Calculated properties

Compound, Space group, Case, Method, Remark, Result
HgSiBi2, "P3m1, #156", -, MACE-MPA-0 (machine-learned potential), -, ΔEf 0.32 eV atom⁻¹
Zr2Ti2CN3, R-3m, -, LDA, -, electronic density of states near the Fermi level (within about 0.2 eV) 0.341 states/eV per atom
Al2AsSb, "P-4m2, #115", +2% (001) biaxial strain, r2SCAN, -, strain energy 6.367 meV atom⁻¹; average in-plane stress (tensile positive) 1.923 GPa
Ti2NbTa3C6, "Pm, #6", +2.25% (001) biaxial strain, SCAN, -, electronic density of states near the Fermi level (within about 0.4 eV) 0.315 states/eV per atom
Pb4SSeTe2, "Pmm2, #25", +1.6% (001) biaxial strain, PBE, -, atomic volume 32.7 A^3/atom
CoNiGeSi, Pmc21, +0.75% uniaxial strain along [010], PBEsol, -, cell length a 3.195 Å; b-axis length 5.865 Å; cell length c 5.240 Å; density 7.385 g/cc; average nearest-neighbor distance ⟨dNN⟩ 2.285 Å; shortest Ni–neighbor distance in the first coordination shell 2.273 Å
Pd3P2S8, P-3m1, -1.5% biaxial strain in the (0001) plane, r2SCAN, -, harmonic mean of the directional hole effective masses 1.147 m_e
MoTiSi2, "Pmm2, #25", -, SevenNet-l3i5 (machine-learned potential), doubtful: it relaxed to a cell whose proportions differ from the given one's by over 8%, ΔEf -0.48 eV atom⁻¹
Pd4SnTe5Se5, "P3m1, #156", uniaxially strained by -2.25% along [1-100], r2SCAN+rVV10, -, electronic density of states near the Fermi level (within about 0.4 eV) 0.454 states/eV per atom; strain energy 2.367 meV atom⁻¹; σ_uniaxial (tensile > 0) -1.313 GPa
Cr2Nb2CN, "P4mm, #99", -1.5% (001) biaxial strain, PBEsol, -, electronic density of states near the Fermi level (within about 0.2 eV) 0.372 states/eV per atom; strain energy 11.13 meV atom⁻¹; average in-plane stress (tensile positive) -11.10 GPa
R8 germanium, -, "-2.25% equibiaxial strain in (11-20), other strain components zero", Tersoff (force field), doubtful: the reference from which the result counts may be unsound, strain energy 63.30 meV atom⁻¹
CoIr2FeTi4, "R-3m, #166", -, MACE-MPA-0 (machine-learned potential), -, G_VRH 59.28 GPa; Young's modulus E in the Hill approximation 160.4 GPa; elastic modulus C11 277.6 GPa; elastic modulus C12 145.1 GPa; elastic modulus C13 126.0 GPa; elastic modulus C33 290.9 GPa